r2SCAN molecular dynamics gives the Al primary knock-on atom (PKA) in Al2O3 (corundum phase, 190 atoms, 0 K, recoil atom 6-fold coordinated by O, initial velocity at ≈3° to [000-1] and 61° to the vector toward a coordinating atom, along a line passing 0.2 Å from the Al atom 3.8 Å in front) (remark: this method missed its lab check in oxides; from the kinematics of one head-on collision with a free atom) a threshold Xe ion energy for any lasting displacement damage of 26.5 eV and a minimum incident electron energy to transfer the threshold displacement energy (any surviving defect) of 160 keV.
ωB97M-V/C-PCM//B3LYP-D4 gives the conversion of Si(NH2)(NHSiH3)3 and H2O2 to SiH3(NH2) and Si(NH2)(OOH)(NHSiH3)2 in an aqueous medium (un-ionized molecules at 1 M in pure water, without explicit solvation) (remark: checked against only a few measurements) a Gibbs free energy of reaction at 25 °C of -27.8 kJ/mol.
ωB97M-V//r2SCAN+rVV10 gives the ligand transfer Cl* + CH3COOH → CH3COO* + HCl, which hands CH3COO to a top Cu atom (originally bonded to 3 Cl) on (110)-oriented CuCl surface (in-plane supercell area: 1.60 nm2) (remark: not checked against measurements; the ligand ends on another atom; the product has a lower form; the whole slab distorted, so it may not be the real surface) a reaction energy from the separated reactants to the separated products of 1.11 eV.
r2SCAN+rVV10 predicts that a loss peak (mostly the O-H stretch of OH bonded to Ta; the lower in wavenumber of 2 such) in the infrared difference spectrum (after less before, reacting groups only, field normal to the surface, 20 cm-1 line width) of the step Ta-O-H* + HfCl4 → Ta-O-HfCl3* + HCl (earlier: TaCl5 binds at O-H and loses Cl as HCl, then H2O replaces the grafted group's Cl with OH, releasing HCl (four times)) on α-cristobalite SiO2(101) surface with 4.9 single silanol groups per nm² (slab model with a cell area of 1.6 nm²) (remark: such values missed their lab check in r2SCAN+rVV10; the product may have lower forms) has a vibrational frequency in the harmonic approximation of 3801 cm⁻¹.